Formula	Space group	System	Method	Calculated largest Eg near the Fermi energy [eV]	Calculated E_LUMO − E_HOMO [eV]
ordered Hg0.75Zn0.25S0.5Se0.5	Cmm2, #35	neutral vacancy on the Zn sublattice, 32 atoms per supercell	HSE06	0.816	0.000
ordered CuGaS1.5Te0.5	C2, #5	Pb at the Ga position, 1 out of 8	LDA	0.651	0.000